Computed values

Task: estimate the r2SCAN result for rhombohedral TaFe3 (No. 166).
Answer: modulus of rigidity 63 GPa and E-modulus 170 GPa

Task: estimate the r2SCAN result for rhombohedral GaAlO2 (No. 166).
Answer: modulus of rigidity 134 GPa and E-modulus 320 GPa